Computed values

trigonal C2 N4 Nb3 V3 in P3m1, trigonal by r²SCAN+SOC => near-Fermi-level density of states (DOS, window half-width ≈ 0.4 eV) 0.535 states/eV per atom